Simulation summary

Rb$_2$PbCd$_2$Se$_4$ (C2/m), pressurized to 4 GPa
functional: r²SCAN
volume per atom: 28.1 Å^3/atom

PbSi$_6$CGe$_6$ (R3m)
functional: MACE-MPA-0 (machine-learned potential)
volume per atom: 21.3 Å^3/atom

CrPd4Au3 (I4/mmm)
functional: r²SCAN
volume per atom: 15.9 Å^3/atom

LaYScAlO$_6$ (R3)
functional: PET-MAD-S 1.6+D3(BJ) (machine-learned potential)
volume per atom: 12.3 Å^3/atom